DFT results

Calculations on the etch reaction Cu(s) + 2 HCOOH(g) → Cu(HCOO)2(g) + H2(g) of bulk Cu (space group Fm-3m) with RPBE//r2SCAN+rVV10 (remark: only r2SCAN+rVV10 has a lab check's verdict) yield an overall reaction energy, normalized per atom removed of 1.58 eV. Calculations on the reaction Zr* + 4 F* + HCl(g) → Zr vacancy + ZrF3Cl(g) + HF(g) at a top Zr atom (originally bonded to 6 F) on (-111) surface of β-ZrF4 (1.80 nm² cell) with r2SCAN+rVV10 (remark: this method missed its lab check on which materials etch) yield an overall reaction energy, normalized per atom removed of 2.94 eV. With HSE06-D3(BJ)//r2SCAN+rVV10, we obtain for the reaction Zn* + 2 F* + Sn(acac)2(g) → ZnF(acac)(g) + SnF(acac)(g) at the added Zn atom (originally bonded to 5 F) on (110) surface of ZnF2 with one extra ZnF2 unit (1.65 nm² cell) (remark: r2SCAN+rVV10 missed its lab check on which materials etch) an overall reaction energy, normalized per atom removed of 1.37 eV. Calculations on the reaction Hf* + 4 F* + 4 Si(CH3)3(OCH3)(g) → Hf vacancy + Hf(OCH3)4(g) + 4 SiF(CH3)3(g) at a top Hf atom (originally bonded to 5 F and 1 O) on a-HfO2 surface, F surface density 6.7 nm⁻² (1.19 nm² cell) with HSE06-D3(BJ)//r2SCAN+rVV10 (remark: r2SCAN+rVV10 missed its lab check on which materials etch; one patch of a glass that a learned potential made; the surface is metastable, as it has a lower form) yield an overall reaction energy, normalized per atom removed of 3.65 eV. Calculations on the reaction In* + 3 HCl(g) + en(g) → In vacancy holding 3 H + InCl3(en)(g) (en = ethylenediamine) at a top In atom (originally bonded to 5 O) on clean bixbyite In2O3(111) (1.78 nm² cell) with HSE06-D3(BJ)//r2SCAN+rVV10 (remark: not checked against measurements; the last uptake includes an O atom's return to its site) yield an overall reaction energy, normalized per atom removed of -3.25 eV. With RPBE//r2SCAN+rVV10, we obtain for the reaction Al* + 3 F* + 3 Si(CH3)3(OCH3)(g) → Al vacancy + Al(OCH3)3(g) + 3 SiF(CH3)3(g) at a top Al atom (originally bonded to 4 F and 2 O) on AlOF in amorphous form (in a rebuilt form of the surface, 1.39 nm² cell) (remark: r2SCAN+rVV10 missed its lab check on which materials etch; one site of one small amorphous model) an overall reaction energy, normalized per atom removed of 2.86 eV. With RPBE//r2SCAN+rVV10, we obtain for the reaction Ti* + 4 F* + CH4(g) → Ti vacancy + TiF3(CH3)(g) + HF(g) at a top Ti atom (originally bonded to 4 O and 2 F) on fluorinated anatase TiO2(101), with 10.3 F per nm² (1.16 nm² cell) (remark: r2SCAN+rVV10 missed its lab check on which materials etch) an overall reaction energy, normalized per atom removed of 3.23 eV. Calculations on the reaction Mg* + 2 F* + pyridine(g) → Mg vacancy + MgF2(py)(g) (py = pyridine) at a top Mg atom (originally bonded to 5 F) on MgF2(110) surface (1.58 nm² cell) with ωB97M-V//r2SCAN+rVV10 (remark: not checked against measurements) yield an overall reaction energy, normalized per atom removed of 4.51 eV. Calculations on the etch reaction LaF3(s) + 3 HBr(g) → LaBr3(g) + 3 HF(g) of bulk LaF3 (space group P-3c1) with RPBE//r2SCAN+rVV10 (remark: only r2SCAN+rVV10 has a lab check's verdict) yield an overall reaction energy, normalized per atom removed of 2.57 eV. With HSE06-D3(BJ)//r2SCAN+rVV10, we obtain for the reaction Al* + 3 F* + 3 C2H6(g) → Al vacancy + Al(C2H5)3(g) + 3 HF(g) at a top Al atom (originally bonded to 2 O and 2 F) on a-Al2O3 surface, F surface density 7.2 nm⁻² (1.11 nm² cell) (remark: r2SCAN+rVV10 missed its lab check on which materials etch; one patch of a glass that a learned potential made; the surface is metastable, as it has a lower form) an overall reaction energy, normalized per atom removed of 9.08 eV. With ωB97M-V//r2SCAN+rVV10, we obtain for the reaction Zn* + 2 F* + CH4(g) → Zn vacancy + ZnF(CH3)(g) + HF(g) at a top Zn atom (originally bonded to 4 F and 1 O) on fluorinated wurtzite ZnO(10-10) with 11.9 F/nm² (1.34 nm² cell) (remark: r2SCAN+rVV10 missed its lab check on which materials etch; the surface is metastable, as it has a lower form) an overall reaction energy, normalized per atom removed of 3.27 eV. With RPBE//r2SCAN+rVV10, we obtain for the etch reaction GaF3(s) + 2 CH4(g) → GaF(CH3)2(g) + 2 HF(g) of bulk GaF3 (space group R-3c) (remark: only r2SCAN+rVV10 has a lab check's verdict) an overall reaction energy, normalized per atom removed of 2.65 eV. With RPBE//r2SCAN+rVV10, we obtain for the reaction Zr* + 4 F* + Sn(acac)2(g) → Zr vacancy + ZrF3(acac)(g) + SnF(acac)(g) at a top Zr atom (originally bonded to already come out onto the surface, 6.4 Å from its site, and has 6 F) on fluorinated monoclinic ZrO2(-111) surface at a F coverage of 18.0 nm⁻² (in a rebuilt form of the surface, 1.33 nm² cell) (remark: r2SCAN+rVV10 missed its lab check on which materials etch; the surface has many rebuilt forms, and lower ones may exist; the surface is metastable, as it has a lower form) an overall reaction energy, normalized per atom removed of 0.44 eV. With rev-vdW-DF2//r2SCAN+rVV10, we obtain for the reaction Sc* + 3 F* + HNMe2(g) → Sc vacancy + ScF2(NMe2)(g) + HF(g) at a top Sc atom (originally bonded to 5 F) on ScF3(100) at its fivefold site (1.62 nm² cell) (remark: r2SCAN+rVV10 missed its lab check on which materials etch; the vacancy's form may be peculiar to r2SCAN+rVV10) an overall reaction energy, normalized per atom removed of 6.20 eV. With HSE06-D3(BJ)//r2SCAN+rVV10, we obtain for the reaction Ni* + 2 Cl* + HNMe2(g) → Ni vacancy + NiCl(NMe2)(g) + HCl(g) at a top Ni atom (originally bonded to 5 Cl) on NiCl2(10-14) surface (1.44 nm² cell) (remark: r2SCAN+rVV10 missed its lab check on which materials etch) an overall reaction energy, normalized per atom removed of 4.08 eV. With HSE06-D3(BJ)//r2SCAN+rVV10, we obtain for the etch reaction 1/2 La2O3(s) + 3 HCl(g) + 2 PMe3(g) → LaCl3(PMe3)2(g) + 1.5 H2O(g) of La2O3(s) (space group P-3m1) (remark: only r2SCAN+rVV10 has a lab check's verdict; the last uptake includes an O atom's return to its site) an overall reaction energy, normalized per atom removed of -1.77 eV.